Computed values

Q: What does PBEsol give for the ordered IrIn$_{0.2}$Ga$_{0.8}$(101) surface [P4/mmm, #123] (11.8 Å slab) (remark: doubtful)?
A: The DOS near E$_{F}$ (about ±0.2 eV) is 0.457 states/eV per atom.

Task: estimate the r²SCAN+D3(BJ) result for $\mathrm{Bi_{Se}}$ (site 3 of 3) in ZrSe$_{3}$ [P2$_{1}$/m, #11] (dopant: Bi, 4.17%).
Answer: a-axis length 5.401 Å, unit-cell edge length b 3.720 Å, unit cell dimension c 9.557 Å, average distance from the dopant site to its 4 nearest neighbors 3.074 Å and volume change per atom -0.682 %

Q: What does r²SCAN+rVV10 give for Fe substituting for Ni in Mg4NiCu2 [R-3m] (1 in 4)?
A: The DOS near E$_{F}$ (about ±0.4 eV) is 0.382 states/eV per atom, the spin polarization near E$_{F}$ is -7.14 %, the net magnetic moment of the simulation cell (spin only) is 2.583 μ_B and the largest atomic spin magnetic moment is 3.044 μ_B.

Q: What does LDA give for Zr3Pt2PdZn3 [P-62m] (remark: doubtful: it includes the strain energy of another functional's geometry)?
A: The heat of formation is -0.75 eV per atom.